Computed values

We ran SevenNet-0 (machine-learned potential) on Nb1 O6 Sb1 Sr2 (space group Pmm2, no. 25) and found that its lowest zone-center optical phonon frequency (negative if imaginary) is -93.73 cm^-1.
We ran PBE on Cs2 F6 Mo1 Na1 (space group Fm-3m, no. 225) (+2.4% (111) biaxial strain, out-of-plane dimension fixed) and found that its lowest zone-center optical phonon frequency (negative if imaginary) is 60.02 cm^-1.
When NaTl-type LiGa is calculated with PBEsol, the lowest zone-center optical phonon frequency (negative if imaginary) is 175.9 cm^-1.
When HfS2 (hafnium disulfide) (space group Pa-3, no. 205) is calculated with optB88-vdW, the lowest zone-center optical phonon frequency (negative if imaginary) is -91.01 cm^-1.
We ran PBEsol on hexagonal-diamond germanium and found that its lowest zone-center optical phonon frequency (negative if imaginary) is 48.28 cm^-1.
We ran PET-OMat-S (machine-learned potential) on Al1 Co1 La2 O6 (space group P4/mmm, no. 123) and found that its lowest zone-center optical phonon frequency (negative if imaginary) is 76.81 cm^-1.
When ordered Hg0.25Zn0.75S (space group P-4m2, no. 115) (+2.4% (001) biaxial strain) is calculated with PBEsol, the lowest zone-center optical phonon frequency (negative if imaginary) is 35.98 cm^-1.
We ran MACE-MPA-0 (machine-learned potential) on ordered Ba0.5Sr0.5Zr0.5Ti0.5O3 (space group Pmmm, no. 47) and found that its lowest zone-center optical phonon frequency (negative if imaginary) is -293.6 cm^-1.
When AgO (silver(II) oxide) (space group P42/mmc, no. 131) is calculated with PET-OMat-S (machine-learned potential), the lowest zone-center optical phonon frequency (negative if imaginary) is 106.7 cm^-1.
When CuPt-ordered InGaSb2 (space group R3m) is calculated with MACE-MPA-0 (machine-learned potential), the lowest zone-center optical phonon frequency (negative if imaginary) is 41.21 cm^-1.
When wurtzite boron nitride is calculated with PBE, the lowest zone-center optical phonon frequency (negative if imaginary) is 472.5 cm^-1.
When La1 Sc1 Se3 (space group P3m1, no. 156) is calculated with SevenNet-l3i5 (machine-learned potential) (remark: doubtful: it relaxed to a cell whose proportions differ from the given one's by over 8%), the lowest zone-center optical phonon frequency (negative if imaginary) is 42.64 cm^-1.